Simulation summary

When pseudomorphic Rh/c-TaN(100) with a clean substrate surface is calculated with rev-vdW-DF2 (remark: the same calculation in r2SCAN+rVV10 missed its lab check on wetting; includes a change of the substrate itself; a form with a torn or sheared substrate is lower; a soft, vacancy-free slab, unlike the real crystal; the slab's layers can slide, which moves energies by 0.2 eV), the energy per atom to add monolayer 3 from the unstrained bulk metal is -0.02 eV.

When pseudomorphic rhodium on nickel (110) is calculated with rev-vdW-DF2 (remark: the same calculation in r2SCAN+rVV10 missed its lab check on wetting; the program warned about an electronic state), the energy per atom to add monolayer 3 from the unstrained bulk metal is 0.31 eV.

When pseudomorphic Ni/c-TaN(100) with a clean substrate surface is calculated with rev-vdW-DF2 (remark: the same calculation in r2SCAN+rVV10 missed its lab check on wetting; includes a change of the substrate itself; a soft, vacancy-free slab, unlike the real crystal; the slab's layers can slide, which moves energies by 0.2 eV), the energy per atom to add monolayer 3 from the unstrained bulk metal is 0.05 eV.

We ran rev-vdW-DF2 on pseudomorphic osmium on silver (110) (remark: the same calculation in r2SCAN+rVV10 missed its lab check on wetting; two layers have merged into one denser, buckled layer) and found that its energy per atom to add monolayer 3 from the unstrained bulk metal is 0.73 eV.

We ran r2SCAN+rVV10 on pseudomorphic Ta/c-TaN(100) with a clean substrate surface (remark: this method missed its lab check on wetting; includes a change of the substrate itself; a soft, vacancy-free slab, unlike the real crystal; the slab's layers can slide, which moves energies by 0.2 eV) and found that its energy per atom to add monolayer 3 from the unstrained bulk metal is -0.13 eV.

We ran PBEsol on pseudomorphic lead on zirconium (0001) (remark: the same calculation in r2SCAN+rVV10 missed its lab check on wetting; a layer relaxed to another structure in this method) and found that its energy per atom to add monolayer 3 from the unstrained bulk metal is 0.09 eV.

We ran rev-vdW-DF2 on pseudomorphic osmium on aluminum (110) (remark: the same calculation in r2SCAN+rVV10 missed its lab check on wetting; the first layer mixes with or tears the substrate; a form with a torn or sheared substrate is lower) and found that its energy per atom to add monolayer 3 from the unstrained bulk metal is 0.46 eV and its energy to add 2 monolayers together from the unstrained bulk metal, per cell with one atom in each is 1.47 eV.

We ran rev-vdW-DF2 on pseudomorphic titanium on molybdenum (110) (remark: the same calculation in r2SCAN+rVV10 missed its lab check on wetting; a layer relaxed to another structure in this method) and found that its energy per atom to add monolayer 3 from the unstrained bulk metal is 0.07 eV.